{"formula": "Cr3Rh5", "sg": "Amm2", "xc": "r2SCAN+rVV10", "total magnetic moment per atom [μB/atom]": 0.85}
{"formula": "fluorite NpO2", "xc": "r2SCAN", "total magnetic moment per atom [μB/atom]": 1.00}